First-principles data

Formula; Space group; Case; Method; Substitution energy [eV]
PdAu6Sn; P-6m2; Al substituting for Sn, 1 in 6; r2SCAN+rVV10; -0.75
tetragonal ScVAu₄; P4/mmm, No. 123; nickel dopant on a gold site (Ni(Au)) (next to 5 Au, 4 Sc and 1 V), 1 in every 16 substituted; DFT (PBEsol); 0.53
Si2CN4; Pc; Se substituting for Si, 1 in 8; r2SCAN meta-GGA; 6.94
Zr4Ru7Si6; Im-3m; Hf substituting for Zr, 1 in 8; r2SCAN+SOC; 0.08